According to DFT (LDA), cubic YLu3Ni4Sb4 (yttrium lutetium nickel antimonide) [P-43m] (at 12 GPa) (remark: doubtful: the gap is so narrow that the bands may be inverted) has a hole effective mass m_h* harmonically averaged over directions of 0.285 mₑ.
According to DFT-PBEsol, HfZrO4 [P-4m2] has a mean atomic volume of 10.9 A^3/atom.
At the PBE+D3(BJ) level, orthorhombic GaB3N3As [Pmm2] shows a mean atomic volume of 13.8 A^3/atom.
According to MACE-MPA-0+D3(BJ) (machine-learned potential), In4AlN5 [C2/m] (+1% biaxial strain in the (001) plane) has a total energy per atom referenced to zero strain of 2.621 meV/atom and an average in-plane stress (σ_xx + σ_yy)/2 (tensile > 0) of 3.484 GPa.
According to DFT-PBEsol, triclinic ScYLa2Be4O10 [P1] (uniaxial [001] strain of -3%) has a total energy per atom referenced to zero strain of 4.910 meV/atom and a uniaxial stress (+ tensile, − compressive) of -4.958 GPa.
At the DFT-PBEsol level, monoclinic potassium metaniobate [C2/m] shows a density ρ of 3.826 g/cm^3, a mean distance to the closest neighbouring atom of 2.084 Å, a lattice constant a of 5.243 Å, a b-axis length of 9.695 Å, a c of 6.242 Å and a lattice angle β of the conventional cell of 99.98 °. In experiments on KNbO3 (orthorhombic, Amm2), the density is 4.617 g/cm³.
According to PBE+D3(BJ), rhombohedral GaAlN2 (gallium aluminum nitride) [R3m] (remark: without LO-TO splitting) has a top zone-centre optical mode of 713 cm-1.
According to DFT-PBEsol, monoclinic YGa2InN4 (yttrium gallium indium nitride) [P2/m] has a VRH shear modulus G of 54.89 GPa, a Young's modulus (Voigt–Reuss–Hill average) of 147.6 GPa, a polycrystalline Poisson's ratio ν (Hill average) of 0.345, a longitudinal sound velocity v_l (polycrystalline) of 5.646 km s⁻¹ and a polycrystalline shear wave velocity of 2.749 km s⁻¹.
At the PBEsol+U level, cubic lead titanium oxide (Pmmm prior to relaxation) (remark: doubtful: it includes the strain energy of another functional's geometry) shows a ΔE relative to Pm-3m of -0.01 meV/atom.
At the Stillinger-Weber (force field) level, orthorhombic ZnHg4S2Se3 [Imm2] shows a VRH shear modulus G of 22.37 GPa and a Young's modulus (Voigt–Reuss–Hill average) of 59.82 GPa.
At the DFT-PBE level, CsCl-type LaAg [Pm-3m] shows a D(E) averaged from about 0.2 eV below to about 0.2 eV above E_F of 1.103 states/eV per atom and an average v_F of 4.372 10⁵ m/s.
According to GW (G0W0 from PBE), 1T-HfSe2 [P-3m1] has a calculated band gap of 1.03 eV. As measured, HfSe2 (P-3m1) has a band gap of 1.1 eV.
At the DFT-PBEsol level, hexagonal Y2Ca2CAs2 [P-6m2] (remark: doubtful) shows a D(E) averaged from about 0.2 eV below to about 0.2 eV above E_F of 0.109 states/eV per atom.
According to DFT-PBE, orthorhombic AlInAsSb [Pmm2] (+1% biaxial strain in (001), no Poisson relaxation) has a lowest zone-centre optic mode frequency (negative when imaginary) of 59.50 cm-1.
According to DFT-PBE, tetragonal Ba2HgZnO4 (barium mercury zinc oxide) [P4/mmm] (biaxially strained by +1% in the (001) plane) (remark: without LO-TO splitting) has a top zone-centre optical mode of 586 cm-1.
At the DFT-r2SCAN level, orthorhombic ScInN2 (scandium indium nitride) [Cmmm] (remark: doubtful) shows a hole effective mass m_h* harmonically averaged over directions of 0.679 mₑ.
According to PET-OMAD-S (machine-learned potential), hexagonal VNb5N6 (vanadium niobium nitride) [P-6m2] (biaxially strained by +1% in the (11-20) plane) has a mean atomic volume of 10.3 A^3/atom.
According to rev-vdW-DF2, trigonal Hf2ZrSe6 (hafnium zirconium selenide) [P-3m1] (biaxially strained by +0.8% in the (0001) plane) has a mean atomic volume of 25.7 A^3/atom.
At the GLLB-SC level, tetragonal MgCdTe2 (magnesium cadmium telluride) [P-4m2] (uniaxial [001] strain of -2.4%) shows a calculated minimum vertical band gap of 2.651 eV.
According to r2SCAN+D3(BJ), BrF3 [Cmc21] (-0.5% biaxial strain in the (001) plane) has a calculated minimum vertical band gap of 2.744 eV.
According to PET-OMat-S (machine-learned potential), trigonal Sn5SiGe6 [P31m] (biaxially strained by +1% in the (0001) plane) has a total energy per atom referenced to zero strain of 2.114 meV/atom and an average in-plane stress (σ_xx + σ_yy)/2 (tensile > 0) of 1.157 GPa.
At the r2SCAN+D3(BJ) level, γ-gallium monoselenide [R3m] shows a ΔE relative to P-6m2 of -0.19 meV/atom.
At the DFT-r2SCAN level, trigonal WMo7N8 (tungsten molybdenum nitride) [P3m1] (+1% biaxial strain in (0001), no Poisson relaxation) shows a calculated band gap of 0.00 eV.
According to GFN1-xTB (tight binding), hexagonal NbWMo2S8 (niobium tungsten molybdenum sulfide) [P-6m2] (at 0.5 GPa) has a mean atomic volume of 17.0 A^3/atom.
At the PET-OMat-S (machine-learned potential) level, rhombohedral Ta4Nb3C7 (tantalum niobium carbide) [R3m] (biaxially strained by +2% in the (0001) plane) shows a mean atomic volume of 11.6 A^3/atom.
According to DFT-PBEsol, cubic NbCu intermetallic [Pm-3m] has a density ρ of 8.822 g/cm^3, a mean distance to the closest neighbouring atom of 2.674 Å, a lattice constant a of 3.088 Å and an average distance from the Nb site to its 8 nearest neighbors of 2.674 Å.
At the PBE+D3(BJ) level, trigonal HfSnS4 (hafnium tin sulfide) [P-3m1] (+1.6% biaxial strain in (0001), no Poisson relaxation) (remark: without LO-TO splitting) shows a top zone-centre optical mode of 344 cm-1.
At the PET-OMAD-S (machine-learned potential) level, a 2D sheet of germanium(II) selenide (uniaxial strain of +1% in the sheet plane, transverse to the shortest primitive vector) shows a total energy per atom referenced to zero strain of 0.213 meV/atom and a 2D uniaxial stress σ (positive in tension) of 0.167 N/m.
According to DFT-PBEsol, tetragonal ZrVAl6 intermetallic [P4/mmm] (under +0.75% shear between [110] and [001]) has a mean distance to the closest neighbouring atom of 2.746 Å, a distance from zirconium to the closest atom in its first coordination shell of 2.845 Å and a maximum first-shell bond length around zirconium of 2.903 Å.
According to DFT-PBE, body-centered cubic metallic silver has a D(E) averaged from about 0.2 eV below to about 0.2 eV above E_F of 0.286 states/eV per atom, an average v_F of 13.77 10⁵ m/s and a ΔE relative to R-3m of 27.49 meV/atom.
At the DFT-PBEsol level, marshite (cuprous iodide) (biaxially strained by -2.25% in the (111) plane) shows a lowest zone-centre optic mode frequency (negative when imaginary) of 153.2 cm-1.
According to optB86b-vdW, cubic Cr2CoTl intermetallic [Fm-3m] has a net magnetization of 1.78 μB/atom.